First-principles data

Crystal	Method	Remark	Energy of a form that breaks surface bonds, relative to the lowest intact form [eV]
Mo5 supported on trimethylsilylated α-cristobalite SiO₂(101) with OSiMe3 and OH surface densities of 2.4 and 2.4 nm⁻², respectively	r2SCAN+rVV10	this method missed its lab check; reactions weren't searched for, so a lower one may exist	-1.70